First-principles data

At the r2SCAN level, an O atom (bonded to 3 In; 3.08 Å from the defect) at an O vacancy (charge 0; the missing O was bonded to 2 Ga and 1 Zn; nearest metals Ga at 1.4 Å, Ga at 1.5 Å, Zn at 2.8 Å, In at 2.9 Å and In at 3.4 Å) in amorphous InGaZnO4 (remark: such values missed their lab check; a learned potential made the glass; includes a lasting rearrangement of the glass) shows a quadrupole coupling C_Q of ¹⁷O of 5.63 MHz and a field-gradient asymmetry η of 0.12.